## monoclinic Ga2 La2 S1 Se1 Te2 in Pm
EV93 results
computed bandgap energy: 1.51 eV

## orthorhombic O8 Sn1 Ti1 Zr2 in C222
MACE-MPA-0 (machine-learned potential) results
mean atomic volume: 14.0 Å3/atom